First-principles data

r2SCAN-D4//ωB97X-D3(BJ) gives gaseous iPrCpH (name: 1-isopropylcyclopentadiene) (remark: this method's mean absolute error is over its lab check's limit) an IP_vert of 7.81 eV.

ωB97M-V//ωB97X-D3(BJ) gives gaseous GaMe(nPr) (name: methyl(propyl)gallium) (remark: not checked against measurements) an IP_vert of 6.79 eV, an adiabatic ionization energy (AIE) of 5.71 eV, a VEA of 0.54 eV, an adiabatic electron affinity E$_{ea}$ of 1.04 eV and a vertical detachment energy (VDE) of the anion of 1.32 eV.